Simulation summary

NH2 adsorbed on α-cristobalite SiO2(101) with 2.4 OSiMe3 and 2.4 OH per nm², coverage 0.61 per nm², intact
functional: HSE06-D3//r²SCAN+rVV10
remark: not checked against measurements; one of several forms of this termination; at best metastable, as a reacted form is lower in r2SCAN+rVV10
adsorption energy (negative if bound): -0.60 eV

atomic F adsorbed on Si(111), with one F on each top Si atom, coverage 0.87 per nm²
functional: HSE06-D3//r²SCAN+rVV10
remark: not checked against measurements; an idealized termination; a bond of the surface opens
adsorption energy (negative if bound): -3.24 eV
adsorption energy relative to ½ F₂: -2.47 eV

RuO4 adsorbed on amorphous Al2O3 with 7.2 F per nm², coverage 0.90 per nm², intact
functional: r²SCAN+rVV10
remark: not checked against measurements; one small patch, and a learned potential made the glass; the surface is metastable, as it has a lower form
adsorption energy (negative if bound): -0.94 eV

adsorbed MoF₆ on a bare monoclinic WO₃ (001) surface, coverage 0.92 × 10¹⁴ cm⁻², molecular state
functional: ωB97M-V//r²SCAN+rVV10
remark: not checked against measurements
adsorption energy (negative if bound): -0.65 eV

Ru(EtCp)2 adsorbed on bare amorphous InGaZnO4, coverage 0.86 × 10¹⁴ cm⁻², molecular state
functional: RPBE-D3//r²SCAN+rVV10
remark: not checked against measurements; one small patch, and a learned potential made the glass; a bond of the surface opens
adsorption energy (negative if bound): -1.65 eV

NH on H-covered Ru(0001) (θ_H = 1 ML, fcc hollows), coverage 0.99 × 10¹⁴ cm⁻², molecular state
functional: rev-vdW-DF2
remark: not checked against measurements; at best metastable, as a reacted form is lower in r2SCAN+rVV10; a bond of the surface opens
adsorption energy (negative if bound): -4.07 eV

InMe3 adsorbed on Si0.5Ge0.5(100), with OH on each dimer's Si and H on its Ge, on alternate sides of the row, coverage 0.82 × 10¹⁴ cm⁻², molecular state
functional: HSE06-D3//r²SCAN+rVV10
remark: not checked against measurements; one random arrangement of the alloy; at best metastable, as a reacted form is lower in r2SCAN+rVV10
adsorption energy (negative if bound): -1.10 eV

acetic acid adsorbed on bare monoclinic ZrO2(-111), coverage 0.75 × 10¹⁴ cm⁻², molecular state
functional: RPA+rSE@PBEsol//r²SCAN+rVV10
remark: not checked against measurements; at best metastable, as a reacted form is lower in r2SCAN+rVV10
adsorption energy (negative if bound): -1.45 eV